First-principles data

PET-OMAD-S (machine-learned potential) run on MoSi5C6 (#8), nitrogen substitutional on carbon (NC) (site 6 of 6), substituted fraction x = 1/18 finished: energy of substitution = -2.0 eV
SevenNet-0 (machine-learned potential) run on BaTiO3 (#99), fluorine substitutional on oxygen (FO) (5-fold site), -2.4% (001) epitaxial strain, dopant fraction 1/18 finished: energy of substitution = -0.4 eV
LDA run on cuprostibite (Cu2Sb), gallium substitutional on antimony (GaSb), substituted fraction x = 1/8 (remark: doubtful: it includes the strain energy of another functional's geometry) finished: energy of substitution = 0.0 eV
WC run on Zr3CN2 (#139), oxygen substitutional on nitrogen (ON), substituted fraction x = 1/10 (remark: doubtful: it includes the strain energy of another functional's geometry) finished: energy of substitution = -1.4 eV